DFT results

Q: What does DFT-HSE06 give for strontium gallium selenide (SrGa2Se4) (I422, #97)?
A: The calculated band gap is 2.78 eV.

Task: estimate the HSE06+D3 result for ordered In0.5Ga0.5Te (P63mc, #186).
Answer: calculated band gap 0.60 eV

Task: estimate the DFT-HSE06 result for HgO3Te (Pnma, #62).
Answer: calculated band gap 3.86 eV

Task: estimate the r2SCAN+rVV10 result for Be(OH)2 (P-3m1).
Answer: calculated band gap 5.29 eV

Task: estimate the DFT-HSE06 result for Br2NNb (P21/m, #11).
Answer: calculated band gap 2.27 eV

Task: estimate the DFT-r2SCAN result for potassium aluminum oxide (KAlO2) (I-42d, #122).
Answer: calculated band gap 4.85 eV

Q: What does r2SCAN+rVV10 give for F2NSc2 (P-3m1, #164)?
A: The calculated band gap is 0.00 eV.

Task: estimate the DFT-HSE06 result for KSrAs (P63/mmc).
Answer: calculated band gap 1.15 eV

Q: What does DFT-HSE06 give for potassium platinum hydride (K2PtH6) (Fm-3m, #225)?
A: The calculated band gap is 4.93 eV.

Q: What does DD-r2SCANH with spin-orbit coupling give for rubidium barium bromide (RbBaBr3) (R3c, #161)?
A: The calculated band gap is 7.39 eV.

Q: What does DFT-r2SCAN give for calcium rhodium oxide (Ca3Rh2O6) (C2/m, #12)?
A: The calculated band gap is 1.73 eV.

Task: estimate the HSE06+D3 result for InGeTe3 (R-3).
Answer: calculated band gap 0.94 eV

Task: estimate the DFT-HSE06 result for sodium gold antimonide (Na2AuSb) (Cmcm, #63).
Answer: calculated band gap 0.68 eV

Q: What does r2SCAN+rVV10 give for SrHF (F-43m)?
A: The calculated band gap is 4.84 eV.

Q: What does DD-r2SCANH with spin-orbit coupling give for HgIF (Pmmn)?
A: The calculated band gap is 1.96 eV.

Task: estimate the r2SCAN+rVV10 result for Cs3Sb2I6Br3 (R3m).
Answer: calculated band gap 1.89 eV